Calculated properties

1. Ni2Ga2Si (P-3m1, trigonal): r²SCAN unit cell dimension a 3.916 Å, c-axis length 4.896 Å, density 7.274 g/cm3, ⟨d_NN⟩ 2.394 Å
2. Al5N2P2As (R3m, rhombohedral): r²SCAN unit cell dimension a 3.586 Å, c-axis length 44.64 Å, density 3.004 g/cm3, ⟨d_NN⟩ 2.115 Å
3. Ca2NiPtGa (Imm2), at 1.5 GPa: r²SCAN unit cell dimension a 4.112 Å, lattice constant b 8.834 Å, c-axis length 5.434 Å, density 6.792 g/cm3, ⟨d_NN⟩ 2.668 Å, minimum first-shell distance around Ca 2.981 Å
4. BeCdO2 (I-42d, tetragonal), at 6 GPa: r²SCAN unit cell dimension a 4.637 Å, c-axis length 7.410 Å, density 6.397 g/cm3, ⟨d_NN⟩ 1.779 Å, minimum first-shell distance around O 1.638 Å, maximum first-shell O–neighbour separation r_max 1.638 Å
5. CsCl-type LaIn: r²SCAN unit cell dimension a 3.957 Å, density 6.800 g/cm3, ⟨d_NN⟩ 3.427 Å, average bond length from La to its 8 closest atoms 3.427 Å; vs experiment: a = 3.985 Å (CsCl type, 298 K)
6. Ca2AuZn3 (Cm, monoclinic): r²SCAN unit cell dimension a 10.44 Å, lattice constant b 4.546 Å, c-axis length 7.312 Å, density 6.270 g/cm3, ⟨d_NN⟩ 2.770 Å, angle between the a and c axes of the conventional cell 133.7 °
7. VFeIrPt (Pmmm, orthorhombic): PBEsol (remark: doubtful) unit cell dimension a 3.683 Å, lattice constant b 3.764 Å, c-axis length 3.813 Å, density 15.52 g/cm3, ⟨d_NN⟩ 2.633 Å
8. NbCo2B2 (I4/mmm, tetragonal): r²SCAN unit cell dimension a 3.363 Å, c-axis length 8.441 Å, density 8.086 g/cm3, ⟨d_NN⟩ 2.075 Å
9. NaBeAs (P-6m2, hexagonal): r²SCAN unit cell dimension a 3.802 Å, c-axis length 4.558 Å, density 3.112 g/cm3, ⟨d_NN⟩ 2.518 Å; vs experiment: NaBeAs (Ni2In type, P63/mmc): density = 3.16 g/cm³ (directly measured density)
10. ordered Al0.75In0.25As (P-43m, cubic), at 6 GPa: r²SCAN unit cell dimension a 5.642 Å, density 4.580 g/cm3, ⟨d_NN⟩ 2.427 Å, minimum first-shell distance around Al 2.409 Å, maximum first-shell Al–neighbour separation r_max 2.409 Å, ΔV/V_0 -6.970 %
11. Ca2Zr3O8 (C2/m, monoclinic): r²SCAN unit cell dimension a 11.30 Å, lattice constant b 6.513 Å, c-axis length 5.422 Å, density 4.301 g/cm3, ⟨d_NN⟩ 2.119 Å, angle between the a and c axes of the conventional cell 111.2 °
12. ZrNH (F-43m): r²SCAN unit cell dimension a 5.008 Å, density 5.618 g/cm3, ⟨d_NN⟩ 2.169 Å